Q: What does HSE12s give for monoclinic C₂H₆Zn (P2₁/c) (under 6 GPa)?
A: The computed smallest valence-to-conduction band gap at the same k-point is 5.698 eV and the hole effective mass mh* harmonically averaged over directions is 1.420 m0.

Q: What does MACE-MPA-0 (machine-learned potential) give for CoPd4Ni8 (C2/m)?
A: The bulk elastic modulus is 189 GPa.

Task: estimate the SevenNet-0 (machine-learned potential) result for monoclinic RhRu₅ (C2/m) ((001) in-plane biaxial strain of -2.4%).
Answer: cell volume per atom 14 Å³/atom

Q: What does LDA give for tetragonal AlAuS₂ (P4₂/m) (remark: doubtful: it relaxed to a cell whose proportions differ from the given one's by over 8%)?
A: The computed smallest valence-to-conduction band gap at the same k-point is 3.214 eV.

Q: What does M06-SX give for monoclinic tin(II) sulfide (P2₁/m)?
A: The average electron effective mass is 0.22 m0.
In the lab, SnS (orthorhombic, Pnma) shows an electron mass of 0.45 m_e (density-of-states).

Q: What does GGA-PBEsol give for orthorhombic Bi₂O₅Pb (Cmc2₁) (constrained to the Bi₂GeO₅ lattice)?
A: The computed band gap is 0.3 eV.

Q: What does HSE03 give for orthorhombic CoRu₃ (Imm2)?
A: The DOS within ~0.2 eV of EF is 0.721 states/eV per atom, the degree of spin polarisation around EF is -6.43 % and the maximum site-projected spin moment is 2.095 μB.

Q: What does GGA-PBEsol give for D022 NbAl3 (I4/mmm)?
A: The cell volume per atom is 16 Å³/atom.

Task: estimate the revTPSS result for cubic Al₁₂Mo (Im3̄).
Answer: DOS within ~0.4 eV of EF 0.340 states/eV per atom

Task: estimate the LDA result for trigonal N₃TiVZr (P3m1) ((0001) in-plane biaxial strain of +1.6%).
Answer: DOS within ~0.2 eV of EF 0.544 states/eV per atom

Q: What does HSE give for ZrAu3 (Pmmn) (-1.5% biaxial strain in the (010) plane)?
A: The cell volume per atom is 18 Å³/atom.

Q: What does SG4 give for tetragonal Al₄Hf₂Zr (I4/mmm)?
A: The reflectivity R(λ = 589 nm) is 50.39 %, the optical constant n at 589 nm is 3.382, the extinction coefficient κ (λ = 589 nm) is 2.840, the optical constant n at 193 nm is 1.447 and the extinction coefficient κ (λ = 193 nm) is 2.656.

Task: estimate the r²SCAN result for monoclinic AsBiIn₄PSb (Pm).
Answer: mass density 5.851 g/cm^3, ⟨dNN⟩ 2.675 Å, unit-cell edge length a 7.741 Å, lattice constant b 4.473 Å, unit-cell edge length c 14.91 Å and ∠(a, c) of the conventional cell 100.0 deg

Q: What does MACE-MPA-0 (machine-learned potential) give for trigonal C₃MoTaTi (P3m1) (uniaxial [0001] strain of -3%, laterally clamped)?
A: The strain-induced change in total energy is 17.22 meV atom⁻¹ and the σ_uniaxial (tensile > 0) is -17.77 GPa.

Task: estimate the r²SCAN result for tetragonal Ca₃In₂O₆ (I4/mmm) (under 12 GPa).
Answer: cell volume per atom 13 Å³/atom

Task: estimate the PET-OMAD-S (machine-learned potential) result for PbSn2ZnS4 (P2/m).
Answer: bulk elastic modulus 62 GPa

Q: What does r²SCAN give for trigonal Eu₂FH₃ (P3̄m1)?
A: The net magnetization is 2.3 Bohr magnetons per atom.

Task: estimate the r²SCAN result for tetragonal ordered PbS₀.₄Se₀.₂Te₀.₄ (I4mm) ((110) in-plane biaxial strain of +1%).
Answer: strain along the (110) plane normal -0.264 %

Q: What does HSE give for orthorhombic Ag₂Co₅Ir (Amm2)?
A: The net magnetization is 1.4 Bohr magnetons per atom.

Q: What does PBEsol+SOC give for cubic Ba₂BiFeO₆ (Fm3̄m) (remark: not the ground state)?
A: The DOS within ~0.2 eV of EF is 0.234 states/eV per atom, the maximum site-projected spin moment is 2.551 μB and the maximum absolute local orbital moment is 0.027 μB.

Task: estimate the PET-OMat-S (machine-learned potential) result for monoclinic Co₂Mn₂NiPdPt₂ (C2/m).
Answer: E_f -0.1 eV/atom

Q: What does DD-r²SCANH give for cubic Al₆Ba₄O₁₂Se (I4̄3m)?
A: The computed band gap is 5.3 eV.

Task: estimate the GGA-PBEsol result for tetragonal ordered Fe₆GaSi₀.₅Ge₀.₅ (I4/mmm) (FM spin arrangement).
Answer: unit-cell edge length a 5.653 Å, unit-cell edge length c 11.31 Å, mass density 8.366 g/cm^3 and ⟨dNN⟩ 2.422 Å

Task: estimate the r²SCAN result for Cu2HfP2 (P-3m1) (-1.5% biaxial strain in the (0001) plane, other dimensions held).
Answer: lowest Γ-point phonon frequency excluding acoustic modes (imaginary reported as negative) 118.9 cm⁻¹